Calculated properties

Crystal & Symmetry & Theory & Result \\
\hline
barium disilicate (BaSi2O5) & Pnma & r2SCAN & electron effective mass me* along the c direction 0.48 m0; me*[100] 0.49 m0; me*[010] 0.50 m0 \\
AcLiS3Sr & P21/m & r²SCAN+rVV10 & me*[010] 0.38 m0; electron effective mass in a direction tilted 4 degrees from the c axis 0.41 m0; effective mass of conduction electrons along a direction inclined 4° to the reciprocal lattice vector a* 1.6 m0 \\